Computed values

ordered NiSe0.5S0.5 (R-3m) | r²SCAN+rVV10 | net magnetization: 0.0 μB per atom
ZnHfN2 (Pna21) | r2SCAN | net magnetization: 0.0 μB per atom
Mg4SiN4 (Cmcm) | r2SCAN | net magnetization: 0.0 μB per atom
IrSe2 (P-3m1) | r²SCAN+rVV10 | net magnetization: 0.0 μB per atom
AuInGa2O6 (P-1) | r2SCAN | net magnetization: 0.0 μB per atom
MnCrF7 (C2) | r²SCAN+U+rVV10 (remark: the magnetic order is undecided) | net magnetization: 0.7 μB per atom
defect chalcopyrite CdGa2Se4 (I-4) | r²SCAN+rVV10 | net magnetization: 0.0 μB per atom
SrCaLu2O5 (Cmc21) | r2SCAN | net magnetization: 0.0 μB per atom
BaMoS3 (P-6) | r2SCAN | net magnetization: 0.0 μB per atom
TaSiN3 (Pc) | r2SCAN | net magnetization: 0.0 μB per atom
V4MnNiIrSn (R3m) | r2SCAN | net magnetization: 0.0 μB per atom
Tm4LuOsTe4 (P-1) | r²SCAN+rVV10 (remark: 4f moments left out) | net magnetization: 0.0 μB per atom
BiSnCl5 (P-1) | r2SCAN | net magnetization: 0.0 μB per atom
GeW2O7 (P1) | r²SCAN+U+rVV10 | net magnetization: 0.0 μB per atom
CrSiO4(TeO3) (R-3m) | r²SCAN+rVV10 | net magnetization: 0.0 μB per atom
Cu2HfO4 (R-3m) | r2SCAN (remark: the magnetic order is undecided) | net magnetization: 0.1 μB per atom